Simulation summary

With r2SCAN, we obtain for IrAgIn4 [I4/mcm] an energy of formation of -0.1 eV/atom.
Calculations on CaRuRh [Cmcm] with r2SCAN yield an energy of formation of -0.2 eV/atom.
Calculations on beryllium carbonate [P-6] with PBE yield an energy of formation of -1.8 eV/atom. When BeCO3 (phase not stated) is measured, the formation enthalpy is -1024 kJ/mol.
Calculations on La3Pu2Sb3 [P63/mcm] with PBE yield an energy of formation of -0.9 eV/atom.